Simulation summary

When a Si dangling bond (backed by two Si and one Ge, a model of the Pb1 centre) near the interface of SiO2 on Si0.75Ge0.25(001) strained to Si (1.0 Å into the Si0.75Ge0.25 from interface 1, total charge +1, reaction: Si-H → bare Si + H in a nearby bond) is calculated with HISS (remark: one path at one site in one model; the same calculation in HSE06 missed its lab check), the energy of the transition state relative to the neutral passivated site alone and a hole at the valence edge of Si0.75Ge0.25 is 2.54 eV and the energy of the final state relative to the neutral passivated site alone and a hole at the valence edge of Si0.75Ge0.25 is 1.83 eV.